First-principles data

With PBE0-D3(BJ), we obtain for the gas-phase reaction ScF → Sc + F (remark: a ground state's spin is unsure) a Sc-F bond distance to the departing ligand in the reactant complex of 1.798 Å, a Σ(Wiberg-Mayer bond orders) to the leaving ligand of 0.94, a relaxed stretching force constant of the bond being broken of 389 N/m, a Bader fragment charge of the leaving ligand before dissociation of -0.74 e and a vertical electronic dissociation energy (unrelaxed fragments) of 598 kJ/mol.